Computed values

r2SCAN+rVV10 with HSE06 band edges predicts that a Ca(OH)2/PtSeS heterobilayer has a CBM of the top layer relative to the bottom layer of 3.50 eV. r2SCAN+rVV10 with HSE06 band edges predicts that YOI on PtSeS has a CBM of the top layer relative to the bottom layer of 2.16 eV. r2SCAN+rVV10 with HSE06 band edges predicts that a MgCl2/antimonene heterobilayer has a CBM of the top layer relative to the bottom layer of 1.65 eV. r2SCAN+rVV10 with HSE06 band edges predicts that a MgCl2/PtTe2 heterobilayer has a CBM of the top layer relative to the bottom layer of 2.10 eV.